compound	case	functional	remark	segregation energy from its most stable site in bulk W (negative if bound) (most stable site) [eV]
Cl at the symmetric Σ3 (111)[1-10] tilt GB in body-centered cubic W	1.44 solute atoms per nm²	r2SCAN	this method missed its lab check	-2.49